With harmonic transition-state theory on rev-vdW-DF2, we obtain for the reaction CH2CH(CH)O* + O* → CH2CH(C)O* + OH* on Mo(321) (remark: this method missed its lab check on barriers) a log10 of the site-normalized forward rate constant in s⁻¹ at unit coverages, 200 °C of -0.4, a log10 of the site-normalized forward rate constant in s⁻¹ at unit coverages, 300 °C of 2.0, a log10 of the site-normalized forward rate constant in s⁻¹ at unit coverages, 400 °C of 3.8 and a log10 of the backward rate constant in site⁻¹ s⁻¹ at 300 °C and unit coverages of 2.2.

Calculations on the reaction CH3C(CH)CHC(CH2)CH3* → CH3C(C)CHC(CH2)CH3* + H* on Ru(0001) with harmonic transition-state theory on r²SCAN+rVV10//rev-vdW-DF2 (remark: the same calculation in rev-vdW-DF2 missed its lab check on barriers) yield a log10 of the forward rate constant in s⁻¹ at 200 °C of 12.1, a log10 of the forward rate constant in s⁻¹ at 300 °C of 12.4, a log10 of the forward rate constant in s⁻¹ at 400 °C of 12.5 and a log10 of the backward rate constant in site⁻¹ s⁻¹ at 300 °C and unit coverages of 7.5.

With harmonic transition-state theory on r²SCAN+rVV10//rev-vdW-DF2, we obtain for the elementary step CHCH₂CHC* + * → CCH₂CHC* + H* on Ir(211) (remark: the same calculation in rev-vdW-DF2 missed its lab check on barriers) a log10 of the forward rate constant in s⁻¹ at 200 °C of 12.4, a log10 of the forward rate constant in s⁻¹ at 300 °C of 12.5, a log10 of the forward rate constant in s⁻¹ at 400 °C of 12.6 and a log10 of the backward rate constant in site⁻¹ s⁻¹ at 300 °C and unit coverages of 4.3.

Calculations on the reaction AlH₂I(a) → AlHI(a) + H(a) on Al-terminated γ-TiAl(110) with harmonic transition-state theory on rev-vdW-DF2 (remark: this method missed its lab check on barriers; a bond is so stretched that an adsorbate may be little more than its pieces) yield a log10 of the forward rate constant in s⁻¹ at 200 °C of 11.6, a log10 of the forward rate constant in s⁻¹ at 300 °C of 11.8 and a log10 of the forward rate constant in s⁻¹ at 400 °C of 11.9.

Calculations on the reaction step from Al(CH₃)₃Cl* and Rh(PF₃)₂* to Rh(CH₃)(PF₃)₂* and Al(CH₃)₂Cl* on the Rh(211) facet with harmonic transition-state theory on r²SCAN+rVV10//rev-vdW-DF2 (remark: the same calculation in rev-vdW-DF2 missed its lab check on barriers; a pose with a barely broken bond is lower; only an estimate, as no saddle converged; the slab's lower magnetic state isn't used) yield a log10 of the site-normalized forward rate constant in s⁻¹ at unit coverages, 200 °C of 2.7, a log10 of the site-normalized forward rate constant in s⁻¹ at unit coverages, 300 °C of 4.3 and a log10 of the site-normalized forward rate constant in s⁻¹ at unit coverages, 400 °C of 5.4.

Calculations on the reaction WO2I2* → WO2I* + I* on W(110) with harmonic transition-state theory on r²SCAN+rVV10//rev-vdW-DF2 (remark: the same calculation in rev-vdW-DF2 missed its lab check on barriers) yield a log10 of the forward rate constant in s⁻¹ at 200 °C of 10.5, a log10 of the forward rate constant in s⁻¹ at 300 °C of 10.9, a log10 of the forward rate constant in s⁻¹ at 400 °C of 11.1, a log10 of the backward rate constant in site⁻¹ s⁻¹ at 300 °C and unit coverages of 10.0 and a log10 of the reaction probability per incident gas molecule at 300 °C of 0.0.

Calculations on the reaction Cu(cyclo[CCH2CH2CHCHCH2CH2CH])* → Cu* + cyclo[CCH2CH2CHCHCH2CH2CH]* on Al-terminated θ-CuAl2(001) with harmonic transition-state theory on optB88-vdW//rev-vdW-DF2 (remark: the same calculation in rev-vdW-DF2 missed its lab check on barriers; the surface itself rearranges; the saddle has no imaginary mode on a rigid slab) yield a log10 of the forward rate constant in s⁻¹ at 200 °C of 10.1, a log10 of the forward rate constant in s⁻¹ at 300 °C of 10.6, a log10 of the forward rate constant in s⁻¹ at 400 °C of 11.0 and a log10 of the backward rate constant in site⁻¹ s⁻¹ at 300 °C and unit coverages of 9.3.

Calculations on SiF₃(a) → SiF₂(a) + F(a) on the Si-terminated (110) face of Mo₅Si₃ with harmonic transition-state theory on RPBE//rev-vdW-DF2 yield a log10 of the forward rate constant in s⁻¹ at 200 °C of 7.5, a log10 of the forward rate constant in s⁻¹ at 300 °C of 8.4, a log10 of the forward rate constant in s⁻¹ at 400 °C of 9.1 and a log10 of the backward rate constant in site⁻¹ s⁻¹ at 300 °C and unit coverages of 9.0.

Calculations on the reaction AlH(CH3)Cl* → AlHCl* + CH3* on Al/Ni-terminated NiAl(110) with harmonic transition-state theory on rev-vdW-DF2 (remark: this method missed its lab check on barriers) yield a log10 of the forward rate constant in s⁻¹ at 200 °C of 4.2, a log10 of the forward rate constant in s⁻¹ at 300 °C of 5.6, a log10 of the forward rate constant in s⁻¹ at 400 °C of 6.5, a log10 of the backward rate constant in site⁻¹ s⁻¹ at 300 °C and unit coverages of 11.7 and a log10 of the reaction probability per incident gas molecule at 300 °C of 0.0.

Calculations on cyclo[C(O)CCHCHCHCHCHCH]* + * → cyclo[C(O)CCCHCHCHCHCH]* + H* over Cu(111) with harmonic transition-state theory on rev-vdW-DF2 (remark: this method missed its lab check on barriers) yield a log10 of the forward rate constant in s⁻¹ at 200 °C of 0.9, a log10 of the forward rate constant in s⁻¹ at 300 °C of 3.2, a log10 of the forward rate constant in s⁻¹ at 400 °C of 4.9 and a log10 of the backward rate constant in site⁻¹ s⁻¹ at 300 °C and unit coverages of 7.1.

With harmonic transition-state theory on rev-vdW-DF2, we obtain for the decomposition of SiFI* into SiF* and I* over Si/Ti-terminated TiSi₂(131) in the C54 phase (lattice constants ordered a < b < c) (remark: this method missed its lab check on barriers; no saddle was found on the path) a log10 of the forward rate constant in s⁻¹ at 200 °C of 12.3, a log10 of the forward rate constant in s⁻¹ at 300 °C of 12.5, a log10 of the forward rate constant in s⁻¹ at 400 °C of 12.7 and a log10 of the backward rate constant in site⁻¹ s⁻¹ at 300 °C and unit coverages of 10.0.

With harmonic transition-state theory on rev-vdW-DF2, we obtain for CHC* dissociation into CH* and C* on the N/Ti-terminated TiN(100) surface (remark: this method missed its lab check on barriers) a log10 of the forward rate constant in s⁻¹ at 200 °C of -8.6, a log10 of the forward rate constant in s⁻¹ at 300 °C of -5.2, a log10 of the forward rate constant in s⁻¹ at 400 °C of -2.7 and a log10 of the backward rate constant in site⁻¹ s⁻¹ at 300 °C and unit coverages of 9.5.

Calculations on the reaction Al(CH3CH(CH2)CH3)3* + Ti(N(CH3)2)2Cl2* → Al(CH3CH(CH2)CH3)3Cl* + Ti(N(CH3)2)2Cl* on Al-terminated Al3Ti(110) with harmonic transition-state theory on rev-vdW-DF2 (remark: this method missed its lab check on barriers) yield a log10 of the site-normalized forward rate constant in s⁻¹ at unit coverages, 200 °C of 8.8, a log10 of the site-normalized forward rate constant in s⁻¹ at unit coverages, 300 °C of 9.9, a log10 of the site-normalized forward rate constant in s⁻¹ at unit coverages, 400 °C of 10.6 and a log10 of the backward rate constant in site⁻¹ s⁻¹ at 300 °C and unit coverages of 8.0.

With harmonic transition-state theory on RPBE//rev-vdW-DF2, we obtain for MoO(NH)(OH)Cl₂* dissociation to Mo(NH)(OH)Cl₂* and O* on the Mo/N termination of β-Mo₂N(001) a log10 of the forward rate constant in s⁻¹ at 200 °C of -0.8, a log10 of the forward rate constant in s⁻¹ at 300 °C of 1.7 and a log10 of the forward rate constant in s⁻¹ at 400 °C of 3.4.

With harmonic transition-state theory on r²SCAN+rVV10//rev-vdW-DF2, we obtain for the elementary step SiCl₂(CH₃)₂* + * → SiCl(CH₃)₂* + Cl* on Ni(111) (remark: the same calculation in rev-vdW-DF2 missed its lab check on barriers; further bonds break past the saddle) a log10 of the forward rate constant in s⁻¹ at 200 °C of 6.8, a log10 of the forward rate constant in s⁻¹ at 300 °C of 7.7, a log10 of the forward rate constant in s⁻¹ at 400 °C of 8.3, a log10 of the backward rate constant in site⁻¹ s⁻¹ at 300 °C and unit coverages of -4.1 and a log10 of the reaction probability per incident gas molecule at 300 °C of -3.0.

With harmonic transition-state theory on r²SCAN+rVV10//rev-vdW-DF2, we obtain for the surface reaction SiN(ads) → N(ads) + Si(ads) on Al/Rh-terminated RhAl(110) (remark: the same calculation in rev-vdW-DF2 missed its lab check on barriers; only an estimate, as no saddle converged) a log10 of the forward rate constant in s⁻¹ at 200 °C of 0.6, a log10 of the forward rate constant in s⁻¹ at 300 °C of 2.8, a log10 of the forward rate constant in s⁻¹ at 400 °C of 4.3 and a log10 of the backward rate constant in site⁻¹ s⁻¹ at 300 °C and unit coverages of 6.5.

Calculations on CH₂C(NH₂)NH₂* → CH₂C(NH)NH₂* + H* on Ni/Si-terminated NiSi(111) with harmonic transition-state theory on r²SCAN+rVV10//rev-vdW-DF2 (remark: the same calculation in rev-vdW-DF2 missed its lab check on barriers; the surface itself rearranges) yield a log10 of the forward rate constant in s⁻¹ at 200 °C of 6.8, a log10 of the forward rate constant in s⁻¹ at 300 °C of 7.9, a log10 of the forward rate constant in s⁻¹ at 400 °C of 8.6, a log10 of the backward rate constant in site⁻¹ s⁻¹ at 300 °C and unit coverages of 1.9 and a log10 of the reaction probability per incident gas molecule at 300 °C of 0.0.

With harmonic transition-state theory on rev-vdW-DF2, we obtain for the reaction SiCl4* → SiCl3* + Cl* on Si-terminated CoSi2(111) (remark: this method missed its lab check on barriers) a log10 of the forward rate constant in s⁻¹ at 200 °C of 1.2, a log10 of the forward rate constant in s⁻¹ at 300 °C of 3.2, a log10 of the forward rate constant in s⁻¹ at 400 °C of 4.6, a log10 of the backward rate constant in site⁻¹ s⁻¹ at 300 °C and unit coverages of -4.1 and a log10 of the reaction probability per incident gas molecule at 300 °C of -9.4.

With harmonic transition-state theory on rev-vdW-DF2, we obtain for the reaction CHCCCH* → 2 CHC* on Si-terminated IrSi(011) (axes b < a < c) (remark: this method missed its lab check on barriers; the barrier may be too low, as DFT didn't follow the whole path) a log10 of the forward rate constant in s⁻¹ at 200 °C of -4.8, a log10 of the forward rate constant in s⁻¹ at 300 °C of -1.5, a log10 of the forward rate constant in s⁻¹ at 400 °C of 0.8, a log10 of the backward rate constant in site⁻¹ s⁻¹ at 300 °C and unit coverages of 3.7 and a log10 of the reaction probability per incident gas molecule at 300 °C of 0.0.